Calculated properties

A H interstitial defect in chalcopyrite CdSnAs₂ in I4̄2d, No. 122 (in the growth that favours it most) was studied in r²SCAN+rVV10 with HSE06 band edges, where its formation energy with Fermi level in mid gap equals 1.18 eV.
Within HSE06, a Se vacancy in monoclinic Li₂In₂SiSe₆ in Cc, No. 9 (site 4a at 0.2 0.26 0.06) (remark: further charges may be stable) is found to have a transition level above valence band (+2/0) of 0.90 eV and a transition level below conduction band (+2/0) of 1.55 eV.